First-principles data

formula  space group  theory  birefringence in HSE06  refractive index in HSE06
PdAsP  P-1, #2  HSE06, on the structure from r2SCAN+rVV10, of the electrons alone, at long wavelengths  0.656  4.117
beta-zinc diphosphate  -  HSE06, on the structure from r2SCAN, of the electrons alone, at long wavelengths  0.027  1.714